Computed values

compound	symmetry	case	functional	remark	result
manganese(II) nitride (Mn3N2)	R-3c	(0001) surface plane, 9.1 Å film	PBEsol+SOC	-	near-Fermi-level density of states (DOS, window half-width ≈ 0.2 eV) 0.707 states/eV per atom; largest local spin magnetic moment μ_spin 2.583 μB; maximum absolute local orbital moment 0.004 μB
LaAlSi2	P-3m1	(11-20) surface, 8.3 Å film	HSE06 hybrid DFT	-	near-Fermi-level density of states (DOS, window half-width ≈ 0.2 eV) 0.299 states/eV per atom
FeBi2(101) surface	I4/mcm	10.9 Å film	DFT (PBEsol)	-	near-Fermi-level density of states (DOS, window half-width ≈ 0.2 eV) 0.954 states/eV per atom; spin polarisation of the electronic states near the Fermi level -38.83 %
V5Ge(100) surface	Cmmm	8.2 Å film	SG4	-	near-Fermi-level density of states (DOS, window half-width ≈ 0.2 eV) 1.039 states/eV per atom
Mg5Rh4Pt	P4/mmm	(110) surface, 6.6 Å film	DFT (PBEsol)	-	near-Fermi-level density of states (DOS, window half-width ≈ 0.2 eV) 0.965 states/eV per atom
CaLa4Zn5	P4/mmm	(110) surface, 10.4 Å film	DFT (PBEsol)	-	near-Fermi-level density of states (DOS, window half-width ≈ 0.2 eV) 0.802 states/eV per atom
Pd5Te(110) surface	C2/m	9.2 Å film	HSE06 hybrid DFT	-	near-Fermi-level density of states (DOS, window half-width ≈ 0.2 eV) 0.417 states/eV per atom
MnFe7	Cmmm	-	HSE12s	-	near-Fermi-level density of states (DOS, window half-width ≈ 0.2 eV) 0.449 states/eV per atom; spin polarisation of the electronic states near the Fermi level -57.65 %; largest local spin magnetic moment μ_spin 3.749 μB
Cs2LiFeCl6	-	thin (110)-oriented layer, about 14 Å thick, with I for the outermost Cl	DFT-LDA	-	near-Fermi-level density of states (DOS, window half-width ≈ 0.2 eV) 0.676 states/eV per atom; spin polarisation of the electronic states near the Fermi level -92.77 %; largest local spin magnetic moment μ_spin 3.759 μB
Cu3In	I4/mmm	-	DFT-LDA	-	near-Fermi-level density of states (DOS, window half-width ≈ 0.2 eV) 0.274 states/eV per atom; ⟨vF⟩ 12.44 10⁵ m/s
CaNiCN(100) surface	P4/nmm	5.1 Å film	TM	doubtful	near-Fermi-level density of states (DOS, window half-width ≈ 0.2 eV) 0.484 states/eV per atom
TiTaSn	-	thin (001)-oriented layer, about 7 Å thick, with Sb for the outermost Sn	HISS	-	near-Fermi-level density of states (DOS, window half-width ≈ 0.2 eV) 0.380 states/eV per atom